{"compound": "NH2/NH-terminated β-Si3N4(0001) with 6.0 NH2 nm⁻² and 6.0 NH nm⁻²", "system": "surface N atom (bonded to 2 Si, and to Hf of the adsorbate; 1.5 Å below the adsorbate-free surface's top heavy atom) beside the adsorbed product of the step N-H* + N-HfCl3* → (N)2HfCl2* + HCl (earlier: HfCl4 binds at N-H and loses Cl as HCl), adsorbed at an areal density of 0.67/nm²", "method": "r2SCAN on r2SCAN+rVV10 geometries", "remark": "the product may have lower forms", "Bader charge on N in the ground state [e]": -2.12, "q_Bader(N) with the core hole (hole charge included) [e]": -1.62}
{"compound": "GaEt3 adsorbed on bare RuAl(110)", "system": "intact molecule, surface coverage 1.00 nm^-2", "method": "r2SCAN+rVV10", "remark": "partly dissociated, with a bond stretched by over 18%; at best metastable, as a reacted form is lower in r2SCAN+rVV10", "largest-magnitude change in C-C bond length on adsorption (signed) [Å]": -0.010}
{"compound": "gaseous GaFI⁻", "system": "singlet, anion of: fluoroiodogallium", "method": "ωB97X-D3(BJ)", "net atomic charge of gallium in the Hirshfeld scheme [e]": -0.04, "net atomic charge of fluorine in the Hirshfeld scheme [e]": -0.43, "net atomic charge of iodine in the Hirshfeld scheme [e]": -0.53}
{"compound": "ζ-Nb2O5", "system": "Cu_i defect, each chemical potential set to the energy per atom of the pure element", "method": "DFT-HSE06", "remark": "a lower state may be missing; not checked against measurements", "energy of defect formation with the Fermi level at the gap centre [eV]": -0.66, "equilibrium charge state for a mid-gap Fermi level [e]": 2, "formation energy (charge +4, Fermi level at VBM) [eV]": -6.01, "formation energy (charge +3, Fermi level at VBM) [eV]": -5.83, "formation energy (charge +2, Fermi level at VBM) [eV]": -4.83, "formation energy (charge +1, Fermi level at VBM) [eV]": -2.24}
{"compound": "hafnon (HfSiO4)", "system": "N_O defect, charge 0, spin 1/2, about Cs symmetry, nucleus: Si with 3 O at 1.62 Å and 1 N at 1.71 Å, 1.71 Å from the atom with the most spin", "method": "PBEsol on HSE06 geometries", "remark": "the isotropic part lacks core polarization", "Fermi-contact hyperfine coupling a for silicon-29 [MHz]": 31.0, "anisotropic ²⁹Si hyperfine constant b (A∥ = a + 2b) [MHz]": 0.98}
{"compound": "bare (0001) face of ruthenium", "system": "reaction HfCp(NMe2)3 → Hf(C5H5)(NMe2)2* + NMe2* (HfCp(NMe2)3 = (cyclopentadienyl)tris(dimethylamido)hafnium) at a full inhibitor layer of pyridine (bound by pyridine → pyridine*; 2.5 per nm²), surface cell area 1.57 nm², p = 10 Pa", "method": "transition-state theory on r2SCAN+rVV10", "remark": "not checked against measurements; the inhibitors move aside, over an unknown barrier; with estimated vibrations", "log10(A / s⁻¹) for the reaction from the adsorbed state at 250 °C": 8.4, "decadic logarithm of the rate coefficient in s⁻¹ for reaction out of the adsorbed state at 250 °C": -7.8}
{"compound": "reaction H2* + F* → HF* + H* on Si-terminated MnP-type RhSi(011) (axes b < a < c)", "method": "r2SCAN+rVV10//rev-vdW-DF2", "remark": "the same calculation in rev-vdW-DF2 missed its lab check; a lower path, on which other bonds change too, may exist", "activation energy Ea (reference: reactants adsorbed separately) [eV]": 1.56}
{"compound": "gaseous GeOI2⁺", "system": "doublet, cation of: diiodooxogermanium", "method": "ωB97X-D3(BJ)", "harmonic frequency 1 of 6 (lowest to highest) [cm⁻¹]": 73, "harmonic frequency 2 of 6 (lowest to highest) [cm⁻¹]": 131, "harmonic frequency 3 of 6 (lowest to highest) [cm⁻¹]": 132, "harmonic frequency 4 of 6 (lowest to highest) [cm⁻¹]": 237, "harmonic frequency 5 of 6 (lowest to highest) [cm⁻¹]": 372, "harmonic frequency 6 of 6 (lowest to highest) [cm⁻¹]": 766}
{"compound": "an O vacancy in amorphous InGaZnO4 (cooled at 3 K/ps)", "system": "168-atom sample no. 6, Fermi level at the conduction band minimum, against ½O2", "method": "HISS", "remark": "a learned potential made the glass; not checked against measurements", "ΔEf(min) + ΔEm(long-range) for charge state +2 [eV]": 4.75}
{"compound": "a-InGaZnO (In:Ga:Zn = 1:1:4)", "system": "O atom (bonded to 1 In and 3 Zn; 3.72 Å from the defect) at an O vacancy (charge +2; the missing O was bonded to 1 Ga and 3 Zn; nearest metals Zn at 1.8 Å, Zn at 2.3 Å, Zn at 2.3 Å, Ga at 2.3 Å and Ga at 3.2 Å)", "method": "LAK on r2SCAN geometries", "remark": "such values missed their lab check; a learned potential made the glass; includes a lasting rearrangement of the glass", "¹⁷O quadrupole coupling C_Q (eQV_zz/h) [MHz]": 3.92}
{"compound": "amorphous Ga-Zn-O with Ga:Zn = 5:1", "system": "O atom (bonded to 3 Ga at 1.82 to 1.95 Å) (the higher in coupling of 2 such), defect-free, melt-quenched sample 1", "method": "DFT-r2SCAN", "remark": "such values missed their lab check; a learned potential made the glass", "¹⁷O quadrupole coupling C_Q (eQV_zz/h) [MHz]": 5.84, "EFG asymmetry parameter η": 0.55}
{"compound": "amorphous MgAl2O4", "system": "reaction Mg-O + H2O → Mg-OH + H-O of one molecule with one Mg-O bond, at one 1.97 Å bond picked for a low transition state, with the attacked Mg bonded to 5 O, and the leaving O to 1 Al and 2 Mg at angles of 94° and 137° to the bond", "method": "r2SCAN+rVV10", "remark": "a learned potential made the glass; other bonds change too; the molecule falls apart with no barrier; the attacked bond doesn't fully break", "zero-point contribution to the energy of reaction (referenced to the isolated molecule and pristine glass) [eV]": 0.12}
{"compound": "the aqueous cleavage of the Si-N bond of Si(NHSiH3)3-NH2 (a cluster model of silicon nitride) by OH⁻ with N(CH3)4⁺", "system": "3 further explicit waters, etchant at 1 mol/L, its parts already together, associative path", "method": "ωB97M-V/C-PCM//B3LYP-D4", "remark": "this method missed its lab check", "relative free energy of the product complex (PC) at 25 °C, with the sum of the isolated reactants set to zero [kJ mol⁻¹]": -58.8}
{"compound": "pair of neutral Co and Hg atoms in vacuum", "system": "lowest-energy state found, zero impact parameter, as a function of c.m. collision energy", "method": "scalar-relativistic ωB97M-V", "remark": "not checked against measurements", "r_min(E = 1000 eV) [Å]": 0.658, "r_min(E = 3000 eV) [Å]": 0.4812}
{"compound": "Mo", "space_group": "Im-3m, cubic", "system": "(7 7 -2) facet, miscut from (110), without reconstruction", "method": "DFT-PBEsol", "remark": "not checked against measurements", "E_vac − EF [eV]": 4.38}
{"compound": "adsorbate-free GaAs(001)-β2(2×4)", "system": "reaction Ga(C2H5)3(g) → Ga(C2H5)2* + C2H5* (dissociative adsorption; Ga(C2H5)2 goes to the As atom and C2H5 to the Ga atom) at a threefold atom at the trench's edge and the dimer atom that it bears (bare Ga and bare As), cell cross-section 2.55 nm² parallel to the surface", "method": "r2SCAN+rVV10", "remark": "this method missed its lab check on barriers; no saddle was found; the barrier from the intact adsorbed state is unknown", "forward barrier from the beginning of the reaction path [eV]": 0.00}
{"compound": "the reaction Al(CH3CH(CH2)CH3)3I* + ScI2* → Al(CH3CH(CH2)CH3)2I* + Sc(CH3CH(CH2)CH3)I2* on Al/Sc-terminated Al3Sc(111)", "method": "optB88-vdW//rev-vdW-DF2", "remark": "the same calculation in rev-vdW-DF2 missed its lab check; an adsorbate has partly split; the saddle is only one stage's, and another may be higher; the barrier may be too low, as DFT didn't follow the whole path; DFT didn't follow the whole path", "activation energy Ea (reference: reactants adsorbed separately) [eV]": 0.26}
{"compound": "amorphous In-Ga-Zn oxide (In:Ga:Zn = 1:4:1)", "system": "O atom (neighbours Ga at 1.87 Å (which has 4 O), Zn at 2.01 Å (4 O), Ga at 2.26 Å (5 O), In at 2.36 Å (5 O); H at 2.28 Å; 2.28 Å from the defect) at interstitial H (charge 0; as H on metal; nearest metals Zn at 1.7 Å, Zn at 1.8 Å, Ga at 2.9 Å, Ga at 3.0 Å and In at 3.1 Å)", "method": "HSE06 on r2SCAN geometries", "remark": "a learned potential made the glass; the structure isn't a minimum in HSE06; this form is never the stable one in HSE06", "s-projected atomic spin population (PAW sphere) [electrons]": 0.007, "on-site p spin magnetisation within the PAW radius [electrons]": 0.140}
{"compound": "a-In2O3", "system": "O atom (neighbours In at 2.08 Å (which has 5 O), In at 2.20 Å (6 O), In at 2.29 Å (5 O), In at 2.33 Å (6 O)), quenched structure 1 without defects, reorganized into a lower-energy form, spectrum broadened by 1 eV, energy scale aligned using the measured ZnO peak", "method": "LAK with a full core hole on r2SCAN geometries", "remark": "such values missed their lab check; a learned potential made the glass", "onset energy of the oxygen K-edge NEXAFS spectrum at the 0.25 Mb level [eV]": 531.67, "O K-edge XAS centroid (528–548 eV) [eV]": 538.02, "1st peak energy in O K-XANES (of 3 peaks) [eV]": 533.6, "photon energy of O K-edge absorption peak 2 of 3 [eV]": 537.7, "O K-edge XAS peak energy E_peak (3rd of 3) [eV]": 545.2}
{"compound": "a-InGaZnO (In:Ga:Zn = 10:1:1)", "system": "O atom (bonded to 4 In at 2.08 to 2.26 Å), defect-free, melt-quenched sample 2", "method": "r2SCAN with semicore states", "remark": "such values missed their lab check; a learned potential made the glass", "¹⁷O quadrupole coupling C_Q (eQV_zz/h) [MHz]": -2.83}
{"compound": "Si(110):H", "system": "reaction Si2H6(g) + H* → SiH3* + SiH4(g) (exchange with a surface group; the molecule's Si atom gives one of its own H atoms to the leaving group, and takes the surface's) at a surface Si atom, cell cross-section 1.25 nm² parallel to the surface", "method": "RPBE//r2SCAN+rVV10", "remark": "not checked against measurements", "binding energy before reaction (negative if bound) [eV]": 0.13, "energy of reaction between isolated reactants and isolated products [eV]": 0.09, "reaction energy from separated reactants to adsorbed products, before desorption [eV]": 0.19, "E_des of the gaseous product [eV]": -0.09}
{"compound": "the gas-phase dissociation CF3CH2CHF2 → CF3CH2 + CHF2", "system": "parent molecule: 1,1,1,3,3-pentafluoropropane", "method": "r2SCAN-D4//ωB97X-D3(BJ)", "remark": "not checked against measurements", "BDE(0 K) [eV]": 3.67}
{"compound": "inward migration of O at the IrSi(011) surface with Si termination", "system": "axes b < a < c, 1.3 O atoms/nm², from its most stable site on the surface to that up to 2.15 Å deep", "method": "rev-vdW-DF2 + harmonic transition-state theory", "remark": "not checked against measurements", "common logarithm of the first-order rate constant (s⁻¹) at 200 °C": -15.3, "common logarithm of the first-order rate constant (s⁻¹) at 300 °C": -10.4, "common logarithm of the first-order rate constant (s⁻¹) at 400 °C": -7.0}
{"compound": "H-atom loss on electron ionization of gaseous MoHF (products: MoF⁺ + H + 2 e⁻)", "method": "CCSD(T)//ωB97X-D3(BJ)", "remark": "not checked against measurements", "minimum energy thermochemically required for the reaction at 0 K [eV]": 10.57}